Simulation summary

Task: estimate the DFT-r2SCAN result for rhombohedral S3Sc8Se4Si in R-3m, rhombohedral.
Answer: occupation n_3d per Sc atom 1.9, centre of gravity of the occupied Sc 3d states with respect to the Fermi energy -3.28 eV, occupation n_3p per Si atom 3.4, centre of gravity of the occupied Si 3p states with respect to the Fermi energy -2.46 eV, occupation n_4p per Se atom 4.8 and centre of gravity of the occupied Se 4p states with respect to the Fermi energy -4.83 eV

Task: estimate the DFT-r2SCAN result for Sc2Zn6Si3 in P-62m.
Answer: Sc 3d partial density of states at the Fermi level per eV per Sc atom 0.58, Zn 3d partial density of states at the Fermi level per eV per Zn atom 0.007 and Si 3p partial density of states at the Fermi level per eV per Si atom 0.091